compound, theory, remark, zero-frequency dielectric constant
melt-quenched amorphous 38.4In2O3–40SnO2–14.4Ga2O3–7.2Al2O3 (mol%), DFT-r2SCAN, a learned potential made the glass, 14.1